MgPbZr₂S₆ (space group Pmm2), -1% biaxial strain in the (100) plane
functional: PBEsol
lattice parameter b: 9.863 angstrom
c-axis lattice parameter: 6.229 angstrom